Simulation summary

## La2Pd5Zn4 [No. 69]
r2SCAN meta-GGA results
remark: metallic, and in good metals electrons carry most of the heat
bulk/shear modulus ratio: 2.91
vl: 4.22 km s⁻¹
speed of sound (transverse waves): 2.05 km s⁻¹
average sound speed v_avg: 2.30 km s⁻¹
TD: 257 K
minimum lattice thermal conductivity: 0.65 W/(m K)

## SrPb3I2Br6 [C2/m]
r²SCAN+rVV10 results
absolute value of the nuclear quadrupole coupling constant of iodine: 439 MHz
highest zero-field quadrupole resonance frequency of the I nuclei: 116 MHz

## CmAlH6 [No. 166]
r2SCAN meta-GGA results
absolute value of the nuclear quadrupole coupling constant of hydrogen: 0.049 MHz
highest zero-field quadrupole resonance frequency of the H nuclei: 0.045 MHz

## Ca2RhPdZn [No. 44]
r2SCAN meta-GGA results
ρλ along the worst axis: 22.6 ×10⁻¹⁶ Ω m²

## Ca2TiO4 [No. 62]
GW (G0W0 from r²SCAN) results
calculated minimum direct band gap: 6.92 eV
VBM quasiparticle weight Z: 0.76
quasiparticle weight at the conduction band minimum: 0.82

## MnFe2Br8 [No. 12]
r²SCAN+U+rVV10 results
minimum Fe–Br interatomic distance: 2.29 Å
minimum Mn–Br interatomic distance: 2.68 Å

## WMoC2 [Pmm2]
r2SCAN meta-GGA results
remark: metallic, and in good metals electrons carry most of the heat
bulk/shear modulus ratio: 1.40
vl: 7.85 km s⁻¹
speed of sound (transverse waves): 4.74 km s⁻¹
average sound speed v_avg: 5.24 km s⁻¹
TD: 716 K
minimum lattice thermal conductivity: 2.0 W/(m K)

## SrMg4Sn2 [No. 136]
r2SCAN meta-GGA results
absorptive part of the interband relative permittivity at 0.5 eV: 34
absorptive part of the interband relative permittivity at 0.75 eV: 30
absorptive part of the interband relative permittivity at 1 eV: 25
absorptive part of the interband relative permittivity at 1.25 eV: 21
absorptive part of the interband relative permittivity at 1.5 eV: 30
absorptive part of the interband relative permittivity at 2 eV: 26

## Ba2CmReO6 [No. 225]
r2SCAN meta-GGA results
size of the spin moment μS per curium atom with spin-orbit interaction included: 6.04 μ_B
Re spin moment magnitude (with SOC): 0.83 μ_B
net spin magnetic moment including spin–orbit interaction: 4.89 μB per formula unit

## RaPbI4 [C2/m]
r²SCAN+rVV10 results
formation energy relative to the convex hull: 84 meV per atom
E_coh: 3.08 eV per atom
mass density: 5.38 g cm⁻³
formation energy with SOC: -1.261 eV per atom

## Ti5Ni4P4 [No. 87]
r2SCAN meta-GGA results
optical reflectivity R at 450 nm: 48 %
optical reflectivity R at 550 nm: 46 %
optical reflectivity R at 633 nm: 50 %
optical reflectivity R at 650 nm: 51 %

## Sc2ZrRh [No. 123]
r2SCAN meta-GGA results
number of electrons in occupied 3d states per Sc atom: 1.8
occupied Sc 3d band centre relative to EF: -1.88 eV
number of electrons in occupied 4d states per Zr atom: 3.2
occupied Zr 4d band centre relative to EF: -1.06 eV
number of electrons in occupied 4d states per Rh atom: 8.4
occupied Rh 4d band centre relative to EF: -2.95 eV

## BaCaCuAl [No. 160]
r²SCAN+rVV10 results
EFG asymmetry parameter η at the Cu site: 0.00
absolute value of the nuclear quadrupole coupling constant of copper: 20.3 MHz
highest zero-field quadrupole resonance frequency of the Cu nuclei: 10.2 MHz
Al-site Vzz: 1.41 ×10²¹ V/m²
EFG asymmetry parameter η at the Al site: 0.00
absolute value of the nuclear quadrupole coupling constant of aluminum: 5.00 MHz

## Sc2PdZn16 [No. 160]
r2SCAN meta-GGA results
electronic density of states at the Fermi level N(EF): 0.34 per eV per atom

## UBr2Cl [No. 63]
r²SCAN+rVV10 results
in-plane conduction-band effective mass: 0.50 m_e
DOS effective mass md* of the conduction band: 0.52 m_e
effective density of states for electrons at room temperature: 9.5e+18 per cm³
CB1–CB2 separation within the CBM spin channel: 0.17 eV
energy of the opposite-spin conduction band minimum above the CBM: 0.72 eV
hole effective mass mh*: 2.1 m_e

## Mg2Au2SbAs [Pm]
r2SCAN meta-GGA results
DOS(EF) (with SOC): 0.11 per eV per atom